Calculated properties

formula	symmetry	case	theory	remark	result
LaCN2F(110) slab	#11	6.3 Å film	HISS	doubtful: the cells may differ in a second way, such as a distortion that only some of them made, so their differences needn't come from the stated change	electron affinity 1.28 eV
BeLa3LuS7	P63	Br substituting for S (site 1 of 3), 1 in 14	r2SCAN meta-GGA	-	substitutional energy 0.66 eV
CsRb2Au3Sb2	#12	-	N12	-	volume per atom 34.2 Å^3/atom
LiC2HO2(010) slab	#2	4.7 Å film	HSE12	-	VBM depth below vacuum 7.37 eV
Mg2CdZn2S5(100) slab	#119	7.8 Å film	AM05	-	computed band gap 2.65 eV
tellurium	#221	-	OFR2	-	average DOS within approximately ±0.2 eV of the Fermi level 0.579 states/eV per atom; average band velocity magnitude at E_F 15.13 10⁵ m/s
La2Au4Ag3(001) slab	#69	7.2 Å film	r²SCAN+SOC	-	workfunction 3.74 eV
YAgAl	#156	Mg_Ag defect, 1 in 18	r2SCAN meta-GGA	-	lattice parameter along the a axis 4.619 Å; unit-cell edge length c 7.051 Å; mean dopant-site bond length (CN = 3) 2.751 Å; relative change in volume per atom 0.476 %
Ru2Co3	-	(100) film, about 11 Å thick ({211} on the underlying cubic axes)	r2SCAN meta-GGA	doubtful	workfunction 4.75 eV
Ti4Mo2Ge5	#15	As_Ge defect (next to 2 Ge, 4 Mo and 5 Ti), 1 in 20	r2SCAN meta-GGA	-	lattice parameter along the a axis 9.443 Å; b lattice parameter 16.81 Å; unit-cell edge length c 5.191 Å; mean dopant-site bond length (CN = 11) 2.792 Å; relative change in volume per atom -0.035 %
Zr3Pd2Zn7	#12	neutral V_Zr defect (15-fold site), 36-atom cell	DFT (PBEsol)	-	average DOS within approximately ±0.4 eV of the Fermi level 0.707 states/eV per atom
Ca2Ga7Ge	#115	-	HSE06 hybrid DFT	-	average DOS within approximately ±0.4 eV of the Fermi level 0.210 states/eV per atom